First-principles data

compound & symmetry & system & theory & calculated band gap [eV] & experimental value \\
\hline
Rh5Cu & C2/m & (110) surface, 10.2 Å film & hybrid DFT (HSE06) & 0.00 & - \\
SrPdAuSi$_{2}$ (strontium palladium gold silicide) & #119 & (100) surface plane, 8.7 Å film & HISS & 0.00 & - \\
CdHg$_{2}$ZnS$_{4}$ (cadmium mercury zinc sulfide) & #121 & (100) surface plane, 5.7 Å film & hybrid DFT (HSE06) & 2.16 & - \\
TaTi$_{3}$Si$_{4}$ (tantalum titanium silicide) & #36 & - & HSE12s+SOC & 0.00 & - \\
Ca-Ag-Ga compound CaAg$_{2}$Ga & #166 & - & hybrid DFT (HSE06) & 0.00 & - \\
Sr-Pt-Ga compound SrPtGa$_{3}$ & #63 & - & DFT (r2SCAN) & 0.00 & - \\
ordered Si$_{0.5}$Ge$_{0.5}$ (001) & #91 & 6.9 Å film, hydrogen-capped & DFT (r2SCAN) & 2.08 & Si0.5Ge0.5 (alloy, amorphous): optical gap = 1.43 eV (film, hydrogenated a-Si,Ge:H, about 50 at.% Ge, magnetron sputtered, Tauc plot) \\
V$_{3}$Te$_{2}$ (vanadium telluride) & #139 & - & HISS+SOC & 0.00 & - \\
GaAlBAs$_{3}$ & #8 & - & hybrid DFT (HSE06) & 1.31 & - \\
Cd$_{2}$Hg$_{3}$S$_{2}$Te$_{3}$ (11-20) & #160 & 8.8 Å film & hybrid DFT (HSE06) & 1.65 & - \\
AgBi$_{2}$O$_{3}$F (010) & #11 & 7.1 Å film & DFT-PBEsol & 2.02 & - \\
HfPtGe (hafnium platinum germanide) & #189 & (10-10) surface plane, 5.8 Å film & hybrid DFT (HSE06) & 0.00 & - \\
Y$_{2}$PtTe (yttrium platinum telluride) & #166 & - & rMS-RPBEl & 0.00 & - \\
Zr$_{3}$Pd$_{3}$GeSi$_{2}$ & #44 & - & DFT-PBEsol & 0.75 & - \\
Ca$_{2}$Zn$_{7}$Cu$_{5}$Ge$_{4}$ (calcium zinc copper germanide) & #42 & - & DFT-PBEsol & 0.00 & - \\
W-Pt-Cu compound W$_{4}$Pt$_{5}$Cu & #123 & - & hybrid DFT (HSE06) & 0.00 & - \\
Pb5Sn2Se7 & C2/m & (001) surface, 9.5 Å film & HISS & 1.06 & - \\
BeCdO$_{2}$ (beryllium cadmium oxide) & #122 & (110) surface plane, 4.9 Å film & DFT (r2SCAN) & 2.24 & - \\
Co-Ni-Zn compound CoNi$_{2}$Zn & #123 & (110) surface plane, 7.1 Å film & DFT-PBEsol & 0.00 & - \\
Ti2ZnAl3 & - & (100) film, about 8 Å thick (on the ordered crystal's own axes), with Sn for the outermost Al & hybrid DFT (HSE06) & 0.00 & - \\
Cr-Mo-Co compound Cr$_{2}$MoCo$_{5}$ & #65 & - & DFT-PBEsol & 0.00 & - \\
YAsSe & Pnma & (010) surface, 3.9 Å film & HSE12s & 0.76 & - \\
Mg-In-Ga compound Mg$_{6}$In$_{8}$Ga & #148 & (0001) surface plane, 12.2 Å film & DFT (LDA) & 0.00 & - \\
InAsF6 & R-3 & (11-20) surface, 3.8 Å film & HISS+SOC & 5.73 & - \\